{"formula": "rhombohedral Y₃N₂", "sg": "No. 166", "case": "V_Y× defect (3-fold site), simulation box of 35 atoms", "xc": "r2SCAN+SOC", "density of states within about 0.4 eV of the Fermi level [states/eV per atom]": 0.531}
{"formula": "L12 AgCu3", "sg": "Pm-3m", "case": "(111) surface, 4.3 Å film", "xc": "LDA", "density of states within about 0.2 eV of the Fermi level [states/eV per atom]": 0.299}
{"formula": "trigonal NbTi₃S₈", "sg": "No. 164", "xc": "rev-vdW-DF2", "density of states within about 0.4 eV of the Fermi level [states/eV per atom]": 0.389, "energy of mixing from TiS2 and NbS2 in the P-3m1 structure [meV/atom]": 0.914}
{"formula": "rhombohedral Cr₆LaS₈", "sg": "No. 148", "case": "Bᵢ× defect, simulation box of 30 atoms", "xc": "LDA", "density of states within about 0.4 eV of the Fermi level [states/eV per atom]": 0.452}
{"formula": "HfPd2Cu", "sg": "I4/mmm", "case": "(100) surface, 9.8 Å film", "xc": "r²SCAN", "mean distance to the nearest neighbour [Å]": 2.734, "distance between the film's outermost nuclei [Å]": 7.898, "shortest distance between two atoms [Å]": 2.708}
{"formula": "pyrochlore In₂Ge₂O₇", "case": "Li_Ge defect, 1 in every 8 substituted", "xc": "r²SCAN", "substitution energy [eV]": 6.64}
{"formula": "tetragonal AlCuPt₂", "sg": "No. 123", "case": "Ni_Cu defect, 1 in every 8 substituted", "xc": "PBEsol", "substitution energy [eV]": 0.09}
{"formula": "GaAl2BN4", "sg": "I-4", "xc": "r2SCAN+D3(BJ)-ATM", "formation energy [eV per atom]": -1.16}
{"formula": "Ti3TaAl8", "sg": "Amm2", "case": "Ag substituting for Ti (site 1 of 3), 1 in 9", "xc": "HSE06", "density of states within about 0.4 eV of the Fermi level [states/eV per atom]": 0.289}
{"formula": "rutile SnO₂", "sg": "No. 136", "case": "Se_O defect, Se doping level: 6.25%", "measured": "undoped SnO2 (rutile, P42/mnm): band gap = 3.7 eV", "xc": "DD-RSH-CAM+SOC", "computed widest gap near the Fermi level [eV]": 2.514, "computed gap between filled and empty levels [eV]": 2.514}
{"formula": "monoclinic Zn₂PSb₂As", "sg": "No. 9", "xc": "PET-OMAD-S (machine-learned potential)", "transverse speed of sound in a polycrystal [km/s]": 2.016, "elastic Debye temperature [K]": 230.5}
{"formula": "orthorhombic antiperovskite Sr₃SiO", "case": "(001) surface, film 10.6 angstroms in thickness", "xc": "r2SCAN+D4", "ionization energy [eV]": 1.88}
{"formula": "Cu6TaVTe8", "sg": "P-4m2", "xc": "MACE-MPA-0 (machine-learned potential)", "elastic constant C44 [GPa]": 21.68, "Poisson's ratio (Hill average)": 0.213}
{"formula": "rhombohedral Ga₂Zn₂SrBa₂", "sg": "No. 166", "xc": "r2SCAN+rVV10", "density of states within about 0.4 eV of the Fermi level [states/eV per atom]": 0.786}
{"formula": "C15 Co₂Ti", "sg": "No. 227", "xc": "vdW-DF3-opt1", "density of states within about 0.4 eV of the Fermi level [states/eV per atom]": 1.385}
{"formula": "triclinic GeSbF₅", "sg": "No. 1", "case": "Sn_Sb defect (site 2 of 2), 1 in every 4 substituted", "xc": "r2SCAN+D3(BJ)", "computed widest gap near the Fermi level [eV]": 2.638, "computed gap between filled and empty levels [eV]": 0.887}
{"formula": "monoclinic HfSbSe₄", "sg": "No. 12", "xc": "r2SCAN-L", "remark": "doubtful: it includes the strain energy of another functional's geometry", "formation energy [eV per atom]": -0.81}
{"formula": "monoclinic AlGa₅N₃P₃", "sg": "No. 8", "case": "Hᵢ× defect, relative to the pure elements, supercell of 36 atoms", "xc": "HSE06", "remark": "doubtful: it includes the strain energy of another functional's geometry", "formation energy [eV]": 2.02}
{"formula": "rhombohedral TaLa₂KO₆", "sg": "No. 146", "case": "V_O× defect (3-fold site), simulation box of 30 atoms", "xc": "HSE06", "remark": "doubtful: the cells may differ in a second way, such as a distortion that only some of them made, so their differences needn't come from the stated change", "computed widest gap near the Fermi level [eV]": 3.440, "computed gap between filled and empty levels [eV]": 0.953}
{"formula": "KAg3CdC6N6", "sg": "P312", "case": "neutral H interstitial, 34-atom cell", "xc": "PBE0", "remark": "doubtful", "computed widest gap near the Fermi level [eV]": 2.261}
{"formula": "orthorhombic Cs₄Cu₂SbBi", "sg": "No. 38", "case": "Zn_Cu defect, Zn doping level: 25%", "xc": "LDA", "remark": "doubtful: the moment doesn't fit the electron count, so bands are partly filled on this k-mesh", "net spin moment of the cell [μB]": 0.544, "largest spin moment on one atom [μB]": 0.164}
{"formula": "hexagonal CuSr", "sg": "No. 194", "case": "Pd_Cu defect (site 2 of 2), 1 in every 16 substituted", "xc": "rev-vdW-DF2", "remark": "doubtful: it includes the strain energy of another functional's geometry", "substitution energy [eV]": -0.86}
{"formula": "triclinic Hf₃Sb", "sg": "No. 1", "case": "Sn_Sb defect, 1 in every 8 substituted", "xc": "HSEsol", "density of states within about 0.4 eV of the Fermi level [states/eV per atom]": 0.478}
{"formula": "monoclinic Ba₄As₂ClI", "sg": "No. 10", "xc": "HSE06", "computed widest gap near the Fermi level [eV]": 1.786, "computed gap between filled and empty levels [eV]": 1.786}